formula	space group	theory	maximum principal index of refraction at λ = 1550 nm
TlAsSe2	Cc	r2SCAN+rVV10 with the gap of HSE06, with independent particles	3.60
AgGa$_{2}$P$_{5}$	#121	r2SCAN with the gap of HSE06, with independent particles	3.47
VReN$_{4}$H$_{4}$	#51	r2SCAN+rVV10 with the gap of HSE06, with independent particles	3.33
PtS$_{2}$ (platinum disulfide)	#164	r2SCAN with the gap of HSE06, with independent particles	4.62
Ga$_{3}$Mo$_{4}$Se$_{10}$S	#150	r2SCAN+rVV10 with the gap of HSE06, with independent particles	3.46
MgCd$_{2}$GeTe$_{2}$Se$_{2}$	#160	r2SCAN+rVV10 with the gap of HSE06, with independent particles	3.41